Computed values

At the rev-vdW-DF2 level, Al(C2H5)2I adsorbed on Al/Cu-terminated η2-CuAl (001) (b < c < a axis convention) shows a Al-I bond length within the adsorbate of 2.80 Å.